Computed values

Crystal  Space group  System  Functional  Remark  Result
rhombohedral Ta3Ti2C5  R-3m, #166  Nb_Ti, 25% Nb doping  DFT (PBEsol)  -  density of states within about 0.4 eV of the Fermi level 0.300 states/eV per atom
monoclinic Ta2TiNb3Pt2  C2, #5  -  SOGGA  -  volume 16.5 Å³ per atom
orthorhombic ZrTi2GeO8(010) surface  Cmm2, #35  slab thickness = 9.9 Å  HISS  -  ionization potential 8.73 eV
monoclinic AgIBr2(100) surface  C2/m, #12  slab thickness = 14.7 Å  DFT (PBEsol)  -  ionization potential 5.52 eV
tetragonal Nb5MoSi2  P-4m2, #115  -  PET-MAD-S 1.6 (machine-learned potential)  -  volume 16.3 Å³ per atom
monoclinic InAl7P2As6  Pm, #6  Pb_Al (site 6 of 7), 1 of 14 replaced  SG4  doubtful: it includes the strain energy of another functional's geometry  substitution energy 1.93 eV
Pd6Ge2S  P-62m  (10-10) surface, 17.9 Å film  DFT (PBEsol)  -  surface energy 1.46 J/m²
tetragonal Cs2FeH4  I4/mmm, #139  -  DFT (PBEsol)  -  net magnetic moment 0.29 μB per atom
monoclinic La7RuPt4  Cm, #8  neutral Pt_La (site 6 of 7), 36-atom simulation cell  DFT (r2SCAN)  -  density of states within about 0.4 eV of the Fermi level 0.671 states/eV per atom
orthorhombic MoVSe4  Pmma, #51  Bi_Se (next to 1 Mo and 2 V), 1 of 16 replaced  r2SCAN+rVV10  -  density of states within about 0.4 eV of the Fermi level 0.381 states/eV per atom; spin polarisation near the Fermi level -21.10 %; net spin moment of the cell 4.504 μB; largest spin moment on one atom 1.274 μB
ZrCoSi  P21/m  Al substituting for Si (next to 3 Co and 6 Zr), 1 in 12  DFT (PBEsol)  -  substitution energy 1.67 eV
CaRuB  P4/nmm  -  DFT (r2SCAN)  -  density of states within about 0.4 eV of the Fermi level 0.549 states/eV per atom
tetragonal Sc2NiAl4Si2(001) surface  I4/mmm, #139  slab thickness = 9.3 Å  DFT (LDA)  doubtful: it includes the strain energy of another functional's geometry  surface energy 1.35 J/m²
monoclinic Ba5Sr2Ca5  C2/m, #12  La_Sr, 1 of 6 replaced  hybrid DFT (HSE06)  -  density of states within about 0.4 eV of the Fermi level 1.241 states/eV per atom
monoclinic Sn3SiGe2N8  Cm, #8  -  DFT (r2SCAN)  -  mean electron effective mass 0.17 electron masses
monoclinic Na2ZnSnSSe3  Cm, #8  -  hybrid DFT (HSE06)  -  lattice constant a 7.643 Å; lattice constant b 8.014 Å; lattice constant c 6.960 Å; density 4.059 g/cm³; mean distance to the nearest neighbour 2.565 Å; mean distance from Sn to its 4 nearest neighbours 2.504 Å
Y5PtAu4  P4/mmm  (101) surface, 10.4 Å film  hybrid DFT (HSE06)  -  density of states within about 0.2 eV of the Fermi level 0.477 states/eV per atom
hexagonal BaGa5  P6/mmm, #191  -  DFT (PBEsol)  -  density of states within about 0.2 eV of the Fermi level 0.473 states/eV per atom
tetragonal Y2Zn2Al  P4/mbm, #127  -  hybrid DFT (HSE06)  -  density of states within about 0.2 eV of the Fermi level 0.625 states/eV per atom
orthorhombic MnBiO4  Cmmm, #65  Cd_Mn, 1 of 4 replaced  hybrid DFT (HSE06)  doubtful: it includes the strain energy of another functional's geometry  substitution energy 2.61 eV
tetragonal TiTaMoAl(110) surface  P4mm, #99  slab thickness = 4.6 Å  rev-vdW-DF2  -  work function 5.08 eV
orthorhombic Co2Pt(100) surface  Pnma, #62  slab thickness = 10.3 Å  HSE03  doubtful: the cells may be in different spin or electronic states, so their differences needn't come from the stated change  net magnetic moment 1.53 μB per atom
trigonal ZrTiSe3Te  P3m1, #156  neutral Te_Ti, relative to the pure elements, supercell of 54 atoms  rVV10  -  formation energy 3.25 eV
ScInGa2N4  C2/m  (010) surface, 7.8 Å film  hybrid DFT (HSE06)  -  electron affinity 4.30 eV
orthorhombic NiTi  Pnma, #62  Mo_Ti, 1 of 16 replaced  HSEsol  -  density of states within about 0.4 eV of the Fermi level 0.541 states/eV per atom
monoclinic Ti2VSe6  C2/m, #12  -  DFT (LDA)  doubtful: it includes the strain energy of another functional's geometry  formation energy -0.95 eV per atom
orthorhombic SnTeS4  Pmn21, #31  sheet, 4 ML  r2SCAN+D3(BJ)  -  calculated band gap 0.92 eV
trigonal HfZrSe2Te2  P-3m1, #164  -  HISS  -  density of states within about 0.4 eV of the Fermi level 0.048 states/eV per atom
In2AlPAs2  Pm  -  BEEF-vdW  -  median energy of the optical transitions 3.910 eV
tetragonal SrAu2Zn2  P4/nmm, #129  -  PET-OMat-S (machine-learned potential)  -  shear modulus (Hill average) 10.46 GPa; Young's modulus (Hill average) 29.70 GPa; elastic constant C11 85.30 GPa; elastic constant C12 37.78 GPa; elastic constant C13 57.86 GPa; elastic constant C33 81.19 GPa
hexagonal FeCo6P4  P-6m2, #187  -  hybrid DFT (HSE06)  not the ground state; doubtful: the cell isn't fully relaxed  density of states within about 0.4 eV of the Fermi level 0.194 states/eV per atom; spin polarisation near the Fermi level 19.24 %; largest spin moment on one atom 3.265 μB
monoclinic Ga2Al5P5As2  Cm, #8  neutral As_Al (site 2 of 5), 28-atom simulation cell  DFT (LDA)  -  calculated widest gap near the Fermi level 0.319 eV; calculated gap between filled and empty levels 0.190 eV